r²SCAN+rVV10 shifted to the HSE06 gap predicts that triclinic C20F28MgN2 (P-1) has a n(589 nm) at 31° from c of 1.45, a RI at 589 nm (vibration direction 45° from a) of 1.63 and a principal refractive index at 589 nm (47° from b) of 1.69. r²SCAN shifted to the HSE06 gap gives orthorhombic AgAlSe4Sn (Imma) a refractive index for 589 nm light polarised parallel to the a-axis of 2.84, a refractive index at 589 nm for light polarized along b of 3.07 and a n_c(589 nm) of 3.00. r²SCAN+rVV10 shifted to the HSE06 gap gives monoclinic C14H8N2 (P21/c) a RI at 589 nm (vibration direction 15° from a) of 1.64, a refractive index at 589 nm for light polarized along b of 2.39 and a n(589 nm) at 18° from c of 2.73. r²SCAN+rVV10 shifted to the HSE06 gap predicts that orthorhombic calcium hydride bromide (CaHBr) (Cmcm) has a refractive index for 589 nm light polarised parallel to the a-axis of 1.90, a refractive index at 589 nm for light polarized along b of 1.87 and a n_c(589 nm) of 1.90. r²SCAN+rVV10 shifted to the HSE06 gap predicts that monoclinic KPuS3Sn (P21/m) has a RI at 589 nm (vibration direction 29° from a) of 2.34, a refractive index at 589 nm for light polarized along b of 2.69 and a n(589 nm) at 46° from c of 2.84. r²SCAN shifted to the HSE06 gap predicts that trigonal GaGeO3 (P-31m) has a RI at 589 nm (polarization ⊥ c) of 1.89 and a n_c(589 nm) of 1.95. r²SCAN+U shifted to the HSE06 gap predicts that SrNiRu2O8 (C2/m) has a RI at 589 nm (vibration direction 23° from a) of 2.28, a refractive index at 589 nm for light polarized along b of 2.44 and a n(589 nm) at 27° from c of 2.45. r²SCAN shifted to the HSE06 gap predicts that monoclinic C2O12P2Sn4 (P21/c) has a RI at 589 nm (vibration direction 22° from a) of 1.84, a refractive index at 589 nm for light polarized along b of 1.94 and a n(589 nm) at 16° from c of 1.97. r²SCAN shifted to the HSE06 gap gives monoclinic CaCsO4V (P21/m) a refractive index at 589 nm for light polarized along b of 1.77, a n(589 nm) nearly ⊥ ab of 1.80 and a RI at 589 nm (vibration direction 3° from a) of 1.86. r²SCAN shifted to the HSE06 gap predicts that tetragonal MgO6RuTe (P42nm) has a RI at 589 nm (polarization ⊥ c) of 2.33 and a n_c(589 nm) of 2.66. r²SCAN shifted to the HSE06 gap predicts that NaBaClF2 (P4mm) has a RI at 589 nm (polarization ⊥ c) of 1.54 and a n_c(589 nm) of 1.51. r²SCAN+U shifted to the HSE06 gap gives SrZnNi2F8 (Cmmm) a refractive index for 589 nm light polarised parallel to the a-axis of 1.51, a refractive index at 589 nm for light polarized along b of 1.50 and a n_c(589 nm) of 1.54.